Calculated properties

Within GGA-PBEsol, antipolar orthorhombic Pbca Hf$_{0.5}$Zr$_{0.5}$O$_{2}$ with cation fractions of 3.12% magnesium and 6.25% tantalum (stress-free, one quasi-random Zr15Hf14Ta2MgO64 cell) (remark: not checked against measurements) is found to have a theoretical electronic band gap (counting any defect levels) of 3.65 eV.
zinc blende ZnS doped with 16.7% Cd on the cation sites (stress-free, one quasi-random Zn40Cd8S48 cell) was studied in HSE06 on r2SCAN+rVV10 geometries (remark: this method missed its lab check), where its theoretical electronic band gap (counting any defect levels) equals 3.12 eV.
Within LDA, rocksalt-structured ZnO with substitutional Al (12.5% of cation sites) and charge-compensating cation vacancies (6.25% of cation sites) (stress-free, one quasi-random Zn39Al6O48 cell) (remark: the same calculation in HSE06 missed its lab check) is found to have a theoretical electronic band gap (counting any defect levels) of 1.47 eV.
SnSSe (Se-Sn-S upward) on ZrS$_{2}$, AbC BaC stacked heterobilayer (sites lettered from the bottom, anions in capitals, strained to a common lattice) was studied in HSE06 on r2SCAN+rVV10 geometries (remark: not checked against measurements), where its theoretical electronic band gap equals 1.40 eV.
the polar Pca2₁ phase of ZrO$_{2}$ with 6.25 cat.% Mg and 6.25 cat.% Mo (stress-free, one quasi-random Zr28Mg2Mo2O64 cell, lowest unconstrained path found for polarization reversal in 32 formula units) was studied in HSE06 on r2SCAN+rVV10 geometries (remark: the saddle is unconfirmed), where its theoretical electronic band gap (at the transition state) equals 3.38 eV.
strontium and hafnium co-doped zinc blende GaN, 8.33 at.% Sr and 8.33 at.% Hf on the cation sublattice (stress-free, one quasi-random Ga40Sr4Hf4N48 cell) was studied in r²SCAN (remark: the same calculation in HSE06 missed its lab check), where its theoretical electronic band gap (counting any defect levels) equals 1.62 eV.
the planar-constrained layered hexagonal phase of Al$_{0.67}$Sc$_{0.33}$N with 4.17% of the cations replaced by Zn and 4.17% of the anions by O (stress-free, one quasi-random Al30Sc16Zn2N46O2 cell) was studied in HSE06 on r2SCAN+rVV10 geometries (remark: this method missed its lab check), where its theoretical electronic band gap (counting any defect levels) equals 2.75 eV.
antipolar orthorhombic (Pbca) HfO2 with S on 3.12% of the anion sites (stress-free, Hf32O62S2 cell) was studied in HSE06 on r2SCAN+rVV10 geometries (remark: not checked against measurements), where its theoretical electronic band gap (counting any defect levels) equals 4.88 eV.
Within HSE06 on r2SCAN+rVV10 geometries, antipolar Pbca-ZrO$_{2}$ with 3.12% O-site vacancies that are not charge-compensated (clamped to the polar phase's (001) plane at +2% biaxial strain, in its own lowest orientation, Zr32O62 cell) (remark: not checked against measurements) is found to have a theoretical electronic band gap (counting any defect levels) of 1.80 eV.
a (101)-oriented TiO$_{2}$/ZrO$_{2}$ superlattice in the rutile structure (1 and 3 cation planes in turn, stress-free, space group Pc) was studied in DD-PBE0 on r2SCAN+rVV10 geometries (remark: not checked against measurements), where its theoretical electronic band gap equals 4.35 eV.
polar orthorhombic (Pca21) HfO2 with Nd on 6.25% of the cation sites and compensating vacancies on 1.56% of the O sites ((111) film at -2% biaxial strain, one quasi-random Hf30Nd2O63 cell, uniform polarization reversal through the tetragonal structure) was studied in HSE06 on r2SCAN+rVV10 geometries (remark: 4f levels left out), where its theoretical electronic band gap (at the transition state) equals 5.20 eV.
Within HSE06 on r2SCAN+rVV10 geometries, polar orthorhombic (Pca21) HfO2 with La on 6.25% of the cation sites, compensating vacancies on 1.56% of the O sites and uncompensated vacancies on 3.12% of the O sites (stress-free, one quasi-random Hf30La2O61 cell) (remark: not checked against measurements) is found to have a theoretical electronic band gap (counting any defect levels) of 1.18 eV.
wurtzite Al$_{0.67}$Sc$_{0.33}$N with 4.17% Mg and 4.17% Ti on the cation sublattice (stress-free, one quasi-random Al28Sc16Ti2Mg2N48 cell) was studied in HSE06 on r2SCAN+rVV10 geometries (remark: this method missed its lab check), where its theoretical electronic band gap (counting any defect levels) equals 3.80 eV.
t-phase (P42/nmc) HfO$_{2}$ containing 12.5 at.% La on a cation basis and compensating V_O on 3.12% of the O sites, with La successively filling adjacent cation planes parallel to (001) of the polar phase (stress-free, Hf28La4O62 cell) was studied in HSE06 (remark: not checked against measurements; the tetragonal cell is distorted, and is tetragonal only on average), where its theoretical electronic band gap (counting any defect levels) equals 5.86 eV.
Within HSE06 on r2SCAN+rVV10 geometries, antipolar orthorhombic (Pbca) Hf$_{0.5}$Zr$_{0.5}$O$_{2}$ doped with 6.25 cat.% Sn (clamped to the polar phase's (001) plane at +2% biaxial strain, in its own lowest orientation, one quasi-random Hf15Zr15Sn2O64 cell) (remark: not checked against measurements) is found to have a theoretical electronic band gap (counting any defect levels) of 5.35 eV.
Within DD-PBE0 on r2SCAN+rVV10 geometries, a BaTiO$_{3}$-based perovskite alloy with 4 Bi on the Ba sublattice and 4 Sc on the Ti sublattice per 8 formula units (one quasi-random cell, stress-free, space group Cc) (remark: not checked against measurements) is found to have a theoretical electronic band gap of 4.65 eV.
Within LDA, the 8-formula-unit perovskite BaTiO$_{3}$ cell containing 1 Y in place of Ti and 1 H on interstitial sites (lowest arrangement found, stress-free, space group P1) (remark: not checked against measurements) is found to have a theoretical electronic band gap of 2.28 eV.
non-polar orthorhombic (Pbcn) HfO2 with Sc on 12.5% of the cation sites and Mo on 6.25% of the cation sites (stress-free, one quasi-random Hf26Sc4Mo2O64 cell) was studied in HSE06 on r2SCAN+rVV10 geometries (remark: not checked against measurements), where its theoretical electronic band gap (counting any defect levels) equals 3.49 eV.
Within HSE06 on r2SCAN+rVV10 geometries, layered hexagonal (held flat) AlN with Mg on 16.7% of the cation sites and Zr on 16.7% of the cation sites (clamped to the wurtzite phase's (0001) plane at 0% biaxial strain, one quasi-random Al32Mg8Zr8N48 cell) (remark: this method missed its lab check) is found to have a theoretical electronic band gap (counting any defect levels) of 1.66 eV.
Within r2SCAN+rVV10, tetragonal P42/nmc ZrO$_{2}$ co-doped with La on 3.12% of cation sites and H on 1.56% of anion sites (stress-free, one quasi-random Zr31LaO63H cell) (remark: not checked against measurements) is found to have a theoretical electronic band gap (counting any defect levels) of 4.42 eV.
Within HSE06 on r2SCAN+rVV10 geometries, wurtzite GaN with 8.33% Mg and 8.33% Ti on the cation sublattice ((0001) film at +2% biaxial strain, one quasi-random Ga40Mg4Ti4N48 cell, uniform polarization reversal through the layered hexagonal structure) is found to have a theoretical electronic band gap (at the transition state) of 2.75 eV.
wurtzite ZnO doped with 33.3% Co on the cation sites (stress-free, one quasi-random Zn32Co16O48 cell) was studied in r²SCAN (remark: the same calculation in HSE06 missed its lab check; an electronic state is unsure), where its theoretical electronic band gap (counting any defect levels) equals 0.07 eV.
wurtzite Zn0.67Mg0.33O with Na on 8.33% of the cation sites and compensating vacancies on 4.17% of the O sites (stress-free, one quasi-random Zn28Mg16Na4O46 cell) was studied in HSE06 (remark: this method missed its lab check), where its theoretical electronic band gap (counting any defect levels) equals 3.03 eV.
polar orthorhombic (Pca21) Hf0.5Zr0.5O2 with Ba on 3.12% of the cation sites and compensating vacancies on 1.56% of the O sites ((001) film at +2% biaxial strain, one quasi-random Zr16Hf15BaO63 cell, uniform polarization reversal with the polar and spacer layers swapping roles) was studied in HSE06 on r2SCAN+rVV10 geometries, where its theoretical electronic band gap (at the transition state) equals 5.20 eV.